First-principles data

ωB97M-V//ωB97X-D3(BJ) gives gaseous Ru(allyl)(cod) (name: (allyl)(1,5-cyclooctadiene)ruthenium) a cation relaxation energy (E_relaxed − E_neutral geometry) of -0.66 eV and an anion energy change on optimisation from the neutral molecule's geometry of -0.22 eV.

ωB97M-V//ωB97X-D3(BJ) predicts that gaseous SF5Br (name: bromopentafluorosulfur) has a cation relaxation energy (E_relaxed − E_neutral geometry) of -0.62 eV and an anion energy change on optimisation from the neutral molecule's geometry of -1.55 eV.

ωB97M-V//ωB97X-D3(BJ) predicts that gaseous Ta(NtBu)(NEtMe)2 (name: (tert-butylimido)bis(ethylmethylamido)tantalum) has an E(cation//rearranged cation) − E(cation//neutral) of -0.63 eV and an anion energy change on optimisation from the neutral molecule's geometry of -0.05 eV.

ωB97M-V//ωB97X-D3(BJ) predicts that gaseous SnH2(SiH3) (name: dihydrido(silyl)tin) has a cation relaxation energy (E_relaxed − E_neutral geometry) of -0.76 eV and an anion energy change on optimisation from the neutral molecule's geometry of -0.65 eV.

ωB97M-V//ωB97X-D3(BJ) gives gaseous Rh(OH)3 (name: trihydroxorhodium) a cation relaxation energy (E_relaxed − E_neutral geometry) of -0.26 eV and an anion energy change on optimisation from the neutral molecule's geometry of -1.28 eV.

ωB97M-V//ωB97X-D3(BJ) predicts that gaseous FeO (name: iron monoxide) has a cation relaxation energy (E_relaxed − E_neutral geometry) of 0.00 eV.

ωB97M-V//ωB97X-D3(BJ) gives gaseous CO(OH)2 (name: carbonic acid) a cation relaxation energy (E_relaxed − E_neutral geometry) of -0.47 eV.

ωB97M-V//ωB97X-D3(BJ) predicts that gaseous VO2F (name: fluorodioxovanadium) has a cation relaxation energy (E_relaxed − E_neutral geometry) of -0.47 eV and an anion energy change on optimisation from the neutral molecule's geometry of -0.33 eV.

ωB97M-V//ωB97X-D3(BJ) predicts that gaseous HOBr (name: hypobromous acid) has a cation relaxation energy (E_relaxed − E_neutral geometry) of -0.16 eV and an anion ΔE_relax (neutral geometry → loosely bound fragments) of -1.66 eV.

ωB97M-V//ωB97X-D3(BJ) predicts that gaseous AlHF2 (name: difluorohydridoaluminium) has a cation relaxation energy (E_relaxed − E_neutral geometry) of -1.17 eV.

ωB97M-V//ωB97X-D3(BJ) predicts that gaseous InCl3(NH3) (name: amminetrichloroindium) has a cation relaxation energy (E_relaxed − E_neutral geometry) of -1.02 eV and an anion energy change on optimisation from the neutral molecule's geometry of -1.21 eV.

ωB97M-V//ωB97X-D3(BJ) gives gaseous Zr(MeCp)Me (name: methyl(methylcyclopentadienyl)zirconium) a cation relaxation energy (E_relaxed − E_neutral geometry) of -0.16 eV.

ωB97M-V//ωB97X-D3(BJ) predicts that gaseous GeH3(iBu) (name: isobutylgermane) has a cation relaxation energy (E_relaxed − E_neutral geometry) of -0.96 eV.

ωB97M-V//ωB97X-D3(BJ) predicts that gaseous SnCl(NH2)3 (name: triamidochlorotin) has a cation relaxation energy (E_relaxed − E_neutral geometry) of -1.08 eV.

ωB97M-V//ωB97X-D3(BJ) predicts that gaseous VCl3I (name: trichloroiodovanadium) has a cation relaxation energy (E_relaxed − E_neutral geometry) of -0.19 eV and an anion energy change on optimisation from the neutral molecule's geometry of -0.49 eV.

ωB97M-V//ωB97X-D3(BJ) predicts that gaseous ScCl2(OEt) (name: dichloro(ethoxo)scandium) has a cation relaxation energy (E_relaxed − E_neutral geometry) of -0.72 eV and an anion energy change on optimisation from the neutral molecule's geometry of -0.26 eV.

ωB97M-V//ωB97X-D3(BJ) gives gaseous OsCp (name: (cyclopentadienyl)osmium) (remark: a structure keeps a stray imaginary mode) a cation relaxation energy (E_relaxed − E_neutral geometry) of -0.01 eV.

ωB97M-V//ωB97X-D3(BJ) predicts that gaseous GaCl2I (name: dichloroiodogallium) has a cation relaxation energy (E_relaxed − E_neutral geometry) of -0.39 eV and an anion energy change on optimisation from the neutral molecule's geometry of -1.38 eV.

ωB97M-V//ωB97X-D3(BJ) gives gaseous GeFCl3 (name: trichlorofluorogermane) a cation relaxation energy (E_relaxed − E_neutral geometry) of -0.65 eV and an anion energy change on optimisation from the neutral molecule's geometry of -1.42 eV.

ωB97M-V//ωB97X-D3(BJ) predicts that gaseous VCp (name: (cyclopentadienyl)vanadium) has a cation relaxation energy (E_relaxed − E_neutral geometry) of -0.07 eV.

ωB97M-V//ωB97X-D3(BJ) gives gaseous ZrHCl3 (name: trichlorohydridozirconium) an E(cation//rearranged cation) − E(cation//neutral) of -1.75 eV and an anion energy change on optimisation from the neutral molecule's geometry of -0.46 eV.

ωB97M-V//ωB97X-D3(BJ) gives gaseous SiF3(OSiMe3) (name: trifluoro(trimethylsiloxy)silane) a cation relaxation energy (E_relaxed − E_neutral geometry) of -1.02 eV.

ωB97M-V//ωB97X-D3(BJ) gives gaseous SF2Cl (name: chlorodifluorosulfur) a cation relaxation energy (E_relaxed − E_neutral geometry) of -2.27 eV and an anion energy change on optimisation from the neutral molecule's geometry of -1.14 eV.

ωB97M-V//ωB97X-D3(BJ) predicts that gaseous TiCl2(NH2) (name: amidodichlorotitanium) has a cation relaxation energy (E_relaxed − E_neutral geometry) of -0.27 eV and an anion energy change on optimisation from the neutral molecule's geometry of -0.43 eV.

ωB97M-V//ωB97X-D3(BJ) predicts that gaseous PH2(NEt2) (name: (diethylamino)phosphine) has a cation relaxation energy (E_relaxed − E_neutral geometry) of -0.82 eV.

ωB97M-V//ωB97X-D3(BJ) predicts that gaseous InOF (name: fluorooxoindium) has a cation relaxation energy (E_relaxed − E_neutral geometry) of -0.22 eV and an anion energy change on optimisation from the neutral molecule's geometry of -0.96 eV.

ωB97M-V//ωB97X-D3(BJ) gives gaseous In(OMe)2 (name: dimethoxoindium) a cation relaxation energy (E_relaxed − E_neutral geometry) of -0.92 eV and an anion energy change on optimisation from the neutral molecule's geometry of -0.52 eV.

ωB97M-V//ωB97X-D3(BJ) predicts that gaseous InH2(NH2) (name: amidodihydridoindium) has a cation relaxation energy (E_relaxed − E_neutral geometry) of -0.65 eV.

ωB97M-V//ωB97X-D3(BJ) gives gaseous B(NH3) (name: ammineboron) (remark: the neutral has a lower form) a cation relaxation energy (E_relaxed − E_neutral geometry) of -0.10 eV.

ωB97M-V//ωB97X-D3(BJ) gives gaseous CuCp(C2H4) (name: (cyclopentadienyl)(ethylene)copper) a cation relaxation energy (E_relaxed − E_neutral geometry) of -0.14 eV.

ωB97M-V//ωB97X-D3(BJ) gives gaseous InMe2(SiMe3) (name: dimethyl(trimethylsilyl)indium) a cation relaxation energy (E_relaxed − E_neutral geometry) of -0.85 eV.

ωB97M-V//ωB97X-D3(BJ) predicts that gaseous As(OMe)2 (name: dimethoxoarsenic) has a cation relaxation energy (E_relaxed − E_neutral geometry) of -0.93 eV and an anion energy change on optimisation from the neutral molecule's geometry of -0.26 eV.